Simulation summary

Mg4Se7O (R3); r2SCAN meta-GGA; mean electron effective mass: 0.62 m_e
RbRhTe2 (R-3m); TM; mean electron effective mass: 0.21 m_e
ordered Cd0.25Zn0.75O (Amm2, no. 38); AM05; mean electron effective mass: 0.11 m_e
ordered BaSi0.5Ge0.5O3 (P21, no. 4); vdW-DF2; mean electron effective mass: 0.46 m_e